First-principles data

compound, case, theory, bond length from Pb to the ligand's O on N [Å], bond length from Pb to the ligand's amine N [Å], shortest bond length from Pb to water [Å], longest bond length from Pb to water [Å]
aqueous [Pb(NH2OH)2(H2O)3]²⁺, "roughly square pyramidal, singlet, ligand bound by 1 O on N and 1 amine N, protonated at O on N and amine N; ligand, in any protonation state: hydroxylamine", B3LYP-D4/C-PCM with no outer waters, 2.384, 2.584, 2.597, 2.835